compound, space group, system, theory, result
tetragonal Co4 Si1, "I4/m, tetragonal", -1.5% axial strain in the [001] direction, MACE-MPA-0 (machine-learned potential), frequency of the lowest Γ-point optical mode (negative values denote imaginary frequencies) 168.8 cm^-1
orthorhombic Al1 In1 Pt2, "Cmcm, orthorhombic", -, DFT (LDA), formation energy -0.69 eV per atom